Computed values

We ran r2SCAN+rVV10//rev-vdW-DF2 on the reaction Ti(CH3)Cl3(g) + 5/2 [AlI3]2(g) + 13/2 H2(g) → Al3Ti(s) + AlCl3(g) + Al(CH3)I2(g) + 13 HI(g) (remark: this method missed its lab check, putting depositions too far uphill) and found that its ΔE_elec of reaction is 13.97 eV, its reaction Gibbs energy at 200 °C with all gaseous species at partial pressures of 1 bar is 9.92 eV, its reaction Gibbs energy at 300 °C with all gaseous species at partial pressures of 1 bar is 9.18 eV and its reaction Gibbs energy at 400 °C with all gaseous species at partial pressures of 1 bar is 8.45 eV.
We ran r2SCAN+rVV10//rev-vdW-DF2 on the reaction RhH(PF3)4(g) + AlH3(N(CH3)3)(g) → RhAl(s) + N(CH3)3(g) + 4 PF3(g) + 2 H2(g) (remark: this method missed its lab check, putting depositions too far uphill) and found that its ΔE_elec of reaction is 0.50 eV, its reaction Gibbs energy at 200 °C with all gaseous species at partial pressures of 1 bar is -3.18 eV, its reaction Gibbs energy at 300 °C with all gaseous species at partial pressures of 1 bar is -3.88 eV and its reaction Gibbs energy at 400 °C with all gaseous species at partial pressures of 1 bar is -4.56 eV.
We ran RPBE//rev-vdW-DF2 on the reaction Ru(cod)(CO)3(g) + 4 N2H4(g) → Ru(s) + 8 HCN(g) + 3 CO(g) + 10 H2(g) (cod: 1,5-cyclooctadiene) (remark: this method missed its lab check, putting depositions too far uphill) and found that its ΔE_elec of reaction is 10.26 eV, its reaction Gibbs energy at 200 °C with all gaseous species at partial pressures of 1 bar is -3.56 eV, its reaction Gibbs energy at 300 °C with all gaseous species at partial pressures of 1 bar is -5.83 eV and its reaction Gibbs energy at 400 °C with all gaseous species at partial pressures of 1 bar is -8.13 eV.
When the reaction 6 Al3Ti(s) + Al(C2H5)3(g) → 6 TiC(s) + 19 Al(s) + 15/2 H2(g) is calculated with rev-vdW-DF2 (remark: this method missed its lab check, putting depositions too far uphill), the ΔE_elec of reaction is -0.01 eV, the reaction Gibbs energy at 200 °C with all gaseous species at partial pressures of 1 bar is -5.24 eV, the reaction Gibbs energy at 300 °C with all gaseous species at partial pressures of 1 bar is -5.99 eV and the reaction Gibbs energy at 400 °C with all gaseous species at partial pressures of 1 bar is -6.75 eV.
When the reaction Ni(acac)2(g) + Si2H6(g) → NiSi2(s) + 3 C2H2(g) + 4 CO(g) + 7 H2(g) (acac: acetylacetonate) is calculated with optB88-vdW//rev-vdW-DF2 (remark: this method missed its lab check, putting depositions too far uphill), the ΔE_elec of reaction is 11.78 eV, the reaction Gibbs energy at 200 °C with all gaseous species at partial pressures of 1 bar is 2.32 eV, the reaction Gibbs energy at 300 °C with all gaseous species at partial pressures of 1 bar is 0.66 eV and the reaction Gibbs energy at 400 °C with all gaseous species at partial pressures of 1 bar is -1.00 eV.
When the reaction 1/2 [RhCl(PF3)2]2(g) + 1/2 HCOOH(g) → Rh(s) + 2 PF3(g) + 1/2 CO2(g) + HCl(g) is calculated with r2SCAN+rVV10//rev-vdW-DF2 (remark: this method missed its lab check, putting depositions too far uphill), the ΔE_elec of reaction is 1.66 eV, the reaction Gibbs energy at 200 °C with all gaseous species at partial pressures of 1 bar is -0.38 eV, the reaction Gibbs energy at 300 °C with all gaseous species at partial pressures of 1 bar is -0.75 eV and the reaction Gibbs energy at 400 °C with all gaseous species at partial pressures of 1 bar is -1.12 eV.
When the reaction MoH2Cp2(g) + 10 NH3(g) → Mo(s) + 10 HCN(g) + 16 H2(g) is calculated with rev-vdW-DF2 (remark: this method missed its lab check, putting depositions too far uphill), the ΔE_elec of reaction is 20.32 eV, the reaction Gibbs energy at 200 °C with all gaseous species at partial pressures of 1 bar is 7.10 eV, the reaction Gibbs energy at 300 °C with all gaseous species at partial pressures of 1 bar is 5.08 eV and the reaction Gibbs energy at 400 °C with all gaseous species at partial pressures of 1 bar is 3.02 eV.
We ran rev-vdW-DF2 on the reaction Co(CO)3(NO)(g) + 9/2 SiH2Cl2(g) → CoSi2(s) + 5/2 SiCl2(g) + 3 CO(g) + 4 HCl(g) + NH3(g) + H2O(g) (remark: this method missed its lab check, putting depositions too far uphill) and found that its ΔE_elec of reaction is 4.52 eV, its reaction Gibbs energy at 200 °C with all gaseous species at partial pressures of 1 bar is 0.65 eV, its reaction Gibbs energy at 300 °C with all gaseous species at partial pressures of 1 bar is -0.16 eV and its reaction Gibbs energy at 400 °C with all gaseous species at partial pressures of 1 bar is -0.96 eV.
When the reaction Ni(Me-amd)2(g) → Ni(s) + HMe-amd(g) + CH3NC(CH3)NCH2(g) (HMe-amd: N,N'-dimethylacetamidine, Me-amd: N,N'-dimethylacetamidinate) is calculated with optB88-vdW//rev-vdW-DF2 (remark: this method missed its lab check, putting depositions too far uphill), the ΔE_elec of reaction is 0.31 eV, the reaction Gibbs energy at 200 °C with all gaseous species at partial pressures of 1 bar is -0.51 eV, the reaction Gibbs energy at 300 °C with all gaseous species at partial pressures of 1 bar is -0.67 eV and the reaction Gibbs energy at 400 °C with all gaseous species at partial pressures of 1 bar is -0.83 eV.
We ran optB88-vdW//rev-vdW-DF2 on the reaction WOCl4(g) + 10 SiH3Cl(g) → WSi2(s) + 7 SiCl2(g) + SiO(g) + 15 H2(g) (remark: this method missed its lab check, putting depositions too far uphill) and found that its ΔE_elec of reaction is 8.11 eV, its reaction Gibbs energy at 200 °C with all gaseous species at partial pressures of 1 bar is 0.20 eV, its reaction Gibbs energy at 300 °C with all gaseous species at partial pressures of 1 bar is -1.26 eV and its reaction Gibbs energy at 400 °C with all gaseous species at partial pressures of 1 bar is -2.74 eV.
We ran r2SCAN+rVV10//rev-vdW-DF2 on the reaction Ir(acac)3(g) + 69/2 O3(g) → Ir(s) + 15 CO2(g) + 69/2 O2(g) + 21/2 H2O(g) (acac: acetylacetonate) (remark: this method missed its lab check, putting depositions too far uphill) and found that its ΔE_elec of reaction is -132.42 eV, its reaction Gibbs energy at 200 °C with all gaseous species at partial pressures of 1 bar is -149.04 eV, its reaction Gibbs energy at 300 °C with all gaseous species at partial pressures of 1 bar is -152.58 eV and its reaction Gibbs energy at 400 °C with all gaseous species at partial pressures of 1 bar is -156.03 eV.
We ran optB88-vdW//rev-vdW-DF2 on the net ALD reaction Mo(CO)₆(g) + 4 SiH₃Cl(g) → MoSi₂(s) + 6 H₂(g) + 6 CO(g) + 2 SiCl₂(g) (remark: this method missed its lab check, putting depositions too far uphill) and found that its ΔE_elec of reaction is 6.33 eV, its reaction Gibbs energy at 200 °C with all gaseous species at partial pressures of 1 bar is 0.18 eV, its reaction Gibbs energy at 300 °C with all gaseous species at partial pressures of 1 bar is -0.97 eV and its reaction Gibbs energy at 400 °C with all gaseous species at partial pressures of 1 bar is -2.12 eV.